[r2SCAN+DMFT at 600 K with a fixed double counting, paramagnetic] NbVMn4 [F-43m, no. 216], double counting: fixed, bands: r2scan, kelvin: 600: band gap of the paramagnetic state from DMFT = 0.0 eV, DMFT mass enhancement = 1.36, DMFT-calculated electronic heat capacity coefficient per f.u. = 28.8 mJ/(mol K²), largest long-time local moment (z component, paramagnetic DMFT) = 0.32 μB, largest single-axis instantaneous local moment from dynamical mean-field theory = 1.95 μB